Q: What does r²SCAN ΔSCF on r²SCAN+rVV10 geometries give for a Mo atom (in Cl4Mo; bonded to 4 Cl, and to 3 Ti of the surface) of the adsorbed product of the step MoCl5 → MoCl4* + Cl* on bare Ti(0001) (coverage 0.84 per nm²) (remark: its lab check passed, but had no case like this; its calibration, in a metal, may not carry over; the product may have lower forms; less sure for a transition metal in a compound)?
A: The Mo 3d5/2 binding energy (referenced to the Fermi level, calibrated to one measured line) is 227.33 eV.

Task: estimate the r²SCAN ΔSCF on r²SCAN+rVV10 geometries result for a surface Mo atom (bonded to H and 10 Mo; level with the adsorbate-free surface's top heavy atom; one of 2 alike) beside the adsorbed product of the step Ti(NMe2)3* → Ti(NMe2)2* + NMe2* (earlier: Ti(NMe2)4 dissociates at its bond to NMe2) on bare Mo(110) (coverage 0.89 per nm²) (remark: its lab check passed, but had no case like this; the product may have lower forms).
Answer: Mo 3d5/2 binding energy (referenced to the Fermi level, calibrated to one measured line) 227.58 eV, Mo 3d5/2 CLS relative to the substrate component -0.32 eV, Mo 3d5/2 XPS shift due to initial-state effects, measured from the substrate's own peak -0.20 eV and final-state component of the Mo 3d5/2 CLS (referenced to the substrate line) -0.12 eV

Task: estimate the HSE06 ΔSCF on r²SCAN+rVV10 geometries result for a Mo atom (bonded to 6 F, and to O of the surface) of intact adsorbed MoF6 on adsorbate-free β-Ga2O3(010) (0.73 nm⁻² coverage) (remark: its lab check passed, but had no case like this; the surface is metastable, as it has a lower form; partly dissociated, with a bond stretched by over 18%; its calibration, in a metal, may not carry over; at best metastable, as a reacted form is lower; a bond of the surface opens; less sure, as electrons probably drifted into a level that the hole pulls down; functionals disagree widely; less sure for a transition metal in a compound).
Answer: binding energy E_b of the molybdenum 3d5/2 level with respect to the vacuum level of the surface without adsorbates (calibrated to one measured line) 240.90 eV

Task: estimate the RPBE ΔSCF on r²SCAN+rVV10 geometries result for a Mo atom (bonded to O and 4 Cl, and to N of the surface) of intact adsorbed MoOCl4 on bare TiN(100) (coverage 0.86 per nm²) (remark: its lab check passed, but had no case like this; partly dissociated, with a bond stretched by over 18%; may be in another magnetic state; its calibration, in a metal, may not carry over; less sure for a transition metal in a compound).
Answer: Mo 3d5/2 binding energy (referenced to the Fermi level, calibrated to one measured line) 228.56 eV

Q: What does r²SCAN ΔSCF on r²SCAN+rVV10 geometries give for a Mo atom (bonded to 2 O and 2 Cl, and to O of the surface) of intact adsorbed MoO2Cl2 on bare (0001)-oriented slab of hexagonal La2O3 (0.83 nm⁻² coverage) (remark: its lab check passed, but had no case like this; its calibration, in a metal, may not carry over; a little less sure, as it converged slowly; less sure for a transition metal in a compound)?
A: The binding energy E_b of the molybdenum 3d5/2 level with respect to the vacuum level of the surface without adsorbates (calibrated to one measured line) is 236.99 eV.

Q: What does PBEsol ΔSCF on r²SCAN+rVV10 geometries give for a Mo atom (in F4Mo; bonded to 4 F, and to 2 O of the surface) of the adsorbed product of the step O-H* + O-MoF5* → (O)2MoF4* + HF (earlier: MoF6 binds at O-H and loses F as HF) on OH-terminated amorphous InGaZnO4 (6.9 OH nm⁻²) (0.86 nm⁻² coverage) (remark: its lab check passed, but had no case like this; one small patch, and a learned potential made the glass; the surface is metastable, as it has a lower form; its calibration, in a metal, may not carry over; the product may have lower forms; less sure, as electrons probably drifted into a level that the hole pulls down; functionals disagree widely; less sure for a transition metal in a compound)?
A: The binding energy E_b of the molybdenum 3d5/2 level with respect to the vacuum level of the surface without adsorbates (calibrated to one measured line) is 237.90 eV.